DFT results

Crystal, Symmetry, Case, Method, Remark, Result
Zn₆SeS₂Te₃, "P31m, no. 157", -, PET-OMat-S (machine-learned potential), without LO-TO splitting, top zone-centre optical mode 279 cm^-1
Co3PdSi4, R3, +1% biaxial strain in the (10-10) plane, DFT (PBE), -, DOS near E_F (about ±0.2 eV) 0.429 states/eV per atom
Be₂Ir₄GaAl, "R-3m, no. 166", -, DFT (LDA), -, DOS near E_F (about ±0.2 eV) 0.279 states/eV per atom
SrCa₂F₆, "I4/mmm, no. 139", "+2% biaxial strain in the (001) plane, other dimensions held", DFT (PBE), -, mean distance to the closest neighbouring atom 2.454 angstrom; d_min(F–first shell) 2.443 angstrom; maximum first-shell bond length around fluorine 3.000 angstrom